{"compound": "diffusion of the pair of substitutional Cl and a vacancy on Si sites in bulk CoSi2", "method": "PBEsol", "remark": "the same calculation in r2SCAN missed its lab check", "E_mig [eV]": 1.72}
{"compound": "m-ZrO₂", "system": "chlorine–niobium complex (Cl_O–Nb_Zr), charge +1, spin 1/2, on the O site with 3 Zr at a mean 2.09 Å, about C1 symmetry, nucleus: O with 2 Zr at 2.08 to 2.10 Å and 1 Nb at 2.11 Å, 2.11 Å from the atom with the most spin", "method": "r²SCAN on HSE06 geometries", "remark": "in a test radical the isotropic part was over 25% off the all-electron value", "¹⁷O hyperfine coupling (Axx + Ayy + Azz)/3 [MHz]": -2.68, "¹⁷O anisotropic hfi parameter (A∥ − a)/2 [MHz]": -4.82}
{"compound": "Si(100)-(2×1) with 0.5 ML OH and 0.5 ML H (one of each on every dimer, OH all on one side of the row)", "system": "band of the O-H stretch of hydrogen-bonded OH bonded to Si (one mode per cell) at the reacting site before the step O-H* + O-MoO2Cl* → (O)2MoO2* + HCl (earlier: MoO2Cl2 binds at O-H and loses Cl as HCl), 1.2 nm² cell", "method": "rev-vdW-DF2", "remark": "not checked against measurements", "infrared intensity I⊥ (per cell, field perpendicular to the surface plane) [km/mol]": 66}
{"compound": "gas-phase dissociative electron attachment e⁻ + SbMe2(NEtMe) → SbMe(NEtMe) + CH3⁻", "method": "ωB97M-V//ωB97X-D3(BJ)", "remark": "not checked against measurements", "reaction threshold energy from thermochemistry at 0 K [eV]": 2.40}
{"compound": "the gas-phase protolysis MoI4 + CH3CH(CH3)OH → Mo(CH3CH(CH3)O)I3 + HI", "method": "ωB97X-D3(BJ)", "Mo–I interatomic distance for the bond that reacts in the first reactant [Å]": 2.53, "Mayer bond order of the first reactant's reacting molybdenum–iodine bond": 1.28, "atomic charge of Mo in the first reactant from Hirshfeld population analysis [e]": 0.34, "r(H-O) for the reacting bond of reactant 2 [Å]": 0.96, "BO_Mayer(H–O) of the reacting bond in reactant 2": 0.98}
{"compound": "Ti₂AlN", "space_group": "#194", "system": "lanthanum-on-titanium substitution", "method": "r2SCAN", "La magnetic moment [Bohr magnetons]": 0.06, "trace of the relaxation volume tensor [Å³]": 17.6, "shortest La-N interatomic distance [Å]": 2.52, "shortest La-Al interatomic distance [Å]": 2.93, "shortest La-Ti interatomic distance [Å]": 3.11}
{"compound": "amorphous indium gallium oxide with an atomic In:Ga ratio of 3:1", "system": "O atom (bonded to 4 In; 3.41 Å from the defect) at interstitial H (charge +1; as a hydroxyl; nearest metals In at 2.6 Å, Ga at 2.6 Å, Ga at 2.7 Å, In at 2.9 Å and In at 2.9 Å)", "method": "HSE06 on r²SCAN geometries", "remark": "such values missed their lab check; a learned potential made the glass", "¹⁷O C_Q [MHz]": -2.01}
{"compound": "the reaction HCOOH* → HCOO* + H* on Ru(10-15) precovered with 0.6 cymene per nm²", "system": "1.69 nm² cell, cymene: p-cymene", "method": "harmonic transition-state theory on RPBE//rev-vdW-DF2", "remark": "the search may have missed a lower arrangement of the layer", "common logarithm of the rate constant of the back reaction in s⁻¹ per site, at 300 °C and unit coverages": -3.5}
{"compound": "In on free-standing pristine 1L h-BN under +2% biaxial strain (tensile)", "system": "where it lands, in a periodic sheet of 72 atoms", "method": "r²SCAN+rVV10", "absolute HOMO level on the vacuum scale, atom side [eV]": -2.97, "E_LUMO vs. vacuum level on the side with the atom [eV]": -2.40}
{"compound": "reaction H₂O* + Cl* → HCl* + OH* on Mo(110) precovered with 5.3 Cl per nm²", "system": "1.12 nm² cell", "method": "harmonic transition-state theory on r²SCAN+rVV10//rev-vdW-DF2", "remark": "the same calculation in rev-vdW-DF2 missed its lab check on clean surfaces' barriers; an adsorbed state may be short-lived; the saddle has no imaginary mode on a rigid slab; the layer rearranges into a higher form than its reference, and a lower one may exist", "common logarithm of the rate constant of the back reaction in s⁻¹ per site, at 300 °C and unit coverages": 10.2}
{"compound": "N diffusion along the coincidence interface of Cu(111) with Ti(0001)", "system": "matched at 4:3 surface cells, rotated by 30°, Ti strained by -0.6% and -0.6%", "method": "r2SCAN", "remark": "this method missed its lab check; an idealized interface; metastable, as the host can rebuild around the defect; the defect probably lies lower away from the interface", "sum of migration energy along [1̄01] and any defect formation energy [eV]": 0.20, "sum of migration energy along [12̄1] and any defect formation energy [eV]": 0.20, "activation energy in the easiest direction minus the bulk value [eV]": -0.88, "segregation-corrected activation energy difference, Qgb + E_seg − Q_bulk (easiest direction) [eV]": -4.64}
{"compound": "Sc single atom on defective free-standing 1H-MoSe₂ monolayer with a four-atom vacancy (1 Mo + 3 neighbouring Se) cut from the upper side", "method": "rev-vdW-DF2 on r²SCAN+rVV10 geometries", "remark": "the same calculation in r2SCAN+rVV10 missed its lab check", "E_ads at the most favorable site, referenced to the isolated atom, positive for binding [eV]": 6.18, "energy of the most strongly bound site measured from the adatom state on the pristine sheet [eV]": -4.30}